First-principles data

[r2SCAN+rVV10] bare amorphous InGaZnO4, surface Ga atom (bonded to 4 O, and to N of the adsorbate; 2.0 Å below the adsorbate-free surface's top heavy atom) beside intact adsorbed Hf(NMe2)4, coverage 0.86 per nm² (remark: one small patch, and a learned potential made the glass; partly dissociated, with a bond stretched by over 18%): distance from Ga to its nearest bonded O neighbour = 1.84 Å, longest Ga–O bond length = 2.02 Å, interatomic distance of the Ga-N bond (substrate to adsorbate) = 2.05 Å